{"formula": "CH3C adsorbed on Rh(100)", "case": "A = 1.16 nm²", "xc": "r2SCAN+rVV10//rev-vdW-DF2", "remark": "a forced packing, past saturation", "integral formation energy per adsorbate at 11.2 nm⁻², CH4(g)/H2(g) references [eV]": 1.90, "integral formation energy per adsorbate at 12.0 nm⁻², CH4(g)/H2(g) references [eV]": 2.25}
{"formula": "adlayer of Al(CH3) on Al/Cu-terminated θ-CuAl2(101)", "case": "A = 1.41 nm²", "xc": "RPBE//rev-vdW-DF2", "remark": "not checked against measurements", "E_form per adsorbate (mean, 0.7 nm⁻², reference states Al(s), CH4(g), H2(g)) [eV]": 0.39, "E_form per adsorbate (mean, 4.3 nm⁻², reference states Al(s), CH4(g), H2(g)) [eV]": 0.35, "E_form per adsorbate (mean, 5.7 nm⁻², reference states Al(s), CH4(g), H2(g)) [eV]": 0.41, "E_form per adsorbate (mean, 7.1 nm⁻², reference states Al(s), CH4(g), H2(g)) [eV]": 0.49, "E_form per adsorbate (mean, 8.5 nm⁻², reference states Al(s), CH4(g), H2(g)) [eV]": 0.64, "E_form per adsorbate (mean, 9.9 nm⁻², reference states Al(s), CH4(g), H2(g)) [eV]": 0.82}
{"formula": "an adlayer of NH on Al-terminated Ni2Al3(10-11)", "case": "1.21 nm² cell", "xc": "rev-vdW-DF2", "remark": "not checked against measurements; the surface itself rearranges; lies above a mixture of thinner and denser layers in rev-vdW-DF2", "integral formation energy per adsorbate at 11.6 nm⁻², NH3(g)/H2(g) references [eV]": -0.89}
{"formula": "overlayer of NH2 on Al-terminated NiAl(100)", "case": "A = 1.0 nm²", "xc": "optB88-vdW//rev-vdW-DF2", "remark": "not checked against measurements; at best metastable in rev-vdW-DF2; a forced packing, past saturation", "integral formation energy per adsorbate at 14.1 nm⁻², NH3(g)/H2(g) references [eV]": -0.74}
{"formula": "an adlayer of atomic H on Al-terminated D023-ZrAl3(110)", "case": "1.47 nm² cell", "xc": "r2SCAN+rVV10//rev-vdW-DF2", "remark": "not checked against measurements; the surface itself rearranges", "adlayer formation energy per adsorbate at 23.8/nm², with gas-phase H2 as the reference state [eV]": -0.05}
{"formula": "CH3C* on Al/Ru-terminated RuAl(110)", "case": "A = 1.01 nm²", "xc": "rev-vdW-DF2", "remark": "not checked against measurements", "integral formation energy per adsorbate at 8.9 nm⁻², CH4(g)/H2(g) references [eV]": 1.60, "integral formation energy per adsorbate at 9.9 nm⁻², CH4(g)/H2(g) references [eV]": 1.83}
{"formula": "O adatom overlayer on Ir(100)", "case": "A = 1.19 nm²", "xc": "r2SCAN+rVV10//rev-vdW-DF2", "adlayer formation energy per adsorbate at 14.3/nm², with gas-phase O2 as the reference state [eV]": -1.60, "adlayer formation energy per adsorbate at 15.9/nm², with gas-phase O2 as the reference state [eV]": -1.30}
{"formula": "CH3O overlayer on the Al/Cu-terminated η2-CuAl(001) surface, indexed with b < c < a", "case": "A = 1.23 nm²", "xc": "r2SCAN+rVV10//rev-vdW-DF2", "remark": "not checked against measurements; the surface itself rearranges", "adlayer formation energy per adsorbate at 4.1 nm⁻², from CH4(g), H2O(g) and H2(g) [eV]": -0.28, "adlayer formation energy per adsorbate at 5.7 nm⁻², from CH4(g), H2O(g) and H2(g) [eV]": -0.25}